Computed values

RPBE gives a neutral Al-on-Cu antisite (AlCu) (site 2 of 3) in Al8Cu3Pt (space group #21) (36-atom host supercell) a density of states within about 0.4 eV of the Fermi energy of 0.357 states/eV per atom.

rev-vdW-DF2 gives a neutral missing Te atom (VTe) in S3TaTeW (space group #156) (24-atom host supercell) (remark: doubtful: the cell isn't fully relaxed) a density of states within about 0.4 eV of the Fermi energy of 0.471 states/eV per atom.

PBE+D3 gives a neutral Au-on-Cl antisite (AuCl) in AsAuClLi (space group #59) (32-atom host supercell) a density of states within about 0.4 eV of the Fermi energy of 0.232 states/eV per atom.

PBEsol predicts that a Nb atom occupying a W lattice site (NbW) in Mo3N4W (space group #164) (1 of 4 replaced) has a density of states within about 0.4 eV of the Fermi energy of 0.402 states/eV per atom.

PBEsol gives C2HfZr (space group #166) (+1% biaxial strain in the (0001) plane ({111} of the parent cubic lattice)) a density of states within about 0.4 eV of the Fermi energy of 0.161 states/eV per atom.

PBEsol predicts that a neutral missing Sb atom (VSb) (6-fold site) in Sb4Sr3Zn4 (space group #12) (33-atom host supercell) has a density of states within about 0.4 eV of the Fermi energy of 0.304 states/eV per atom.

PW91 predicts that Co2Fe3Pt (space group #10) has a density of states within about 0.4 eV of the Fermi energy of 0.895 states/eV per atom, a DOS spin polarization near E_F of -66.76 % and a maximum spin magnetic moment on a single atom of 2.909 μ_B.

PBE predicts that a Hf atom occupying a Zr lattice site (HfZr) in zirconium(III) nitride (space group #139) (doped at 1 in 16, biaxially strained by +3% in the (001) plane) has a density of states within about 0.4 eV of the Fermi energy of 0.343 states/eV per atom.

r2SCAN predicts that a neutral missing Sb atom (VSb) (site 1 of 2) in Mg3P4Sb2 (space group #215) (36-atom host supercell) has a density of states within about 0.4 eV of the Fermi energy of 0.200 states/eV per atom.

r2SCAN gives an Al atom occupying a Si lattice site (AlSi) in CGe3Si4 (space group #215) (doped with 25% aluminum) a density of states within about 0.4 eV of the Fermi energy of 0.253 states/eV per atom.

LDA gives S2Se2TiZr (space group #164) a density of states within about 0.4 eV of the Fermi energy of 0.208 states/eV per atom.

LDA gives Al substituting for Si (site 5 of 5) in Ti4GeSi7 (space group C2) (14.3% Al) a density of states within about 0.4 eV of the Fermi energy of 0.427 states/eV per atom.

r2SCAN predicts that an In atom occupying a Si lattice site (InSi) (next to 5 Ge, 1 Mo and 4 W) in Ge4MoSi4W3 (space group #107) (doped with 12.5% indium) has a density of states within about 0.4 eV of the Fermi energy of 0.202 states/eV per atom.

PBE gives a S atom occupying an O lattice site (SO) (3-fold site) in Au2O4SiZn (space group #164) (1 of 16 replaced) (remark: doubtful) a density of states within about 0.4 eV of the Fermi energy of 0.524 states/eV per atom.

AM05 predicts that C3Ge2Si5 (space group #156) has a density of states within about 0.4 eV of the Fermi energy of 0.225 states/eV per atom.

r²SCAN+SOC gives Pd substituting for Ag in Ag (space group Fm-3m) (3.7% Pd) (remark: doubtful) a density of states within about 0.4 eV of the Fermi energy of 0.324 states/eV per atom.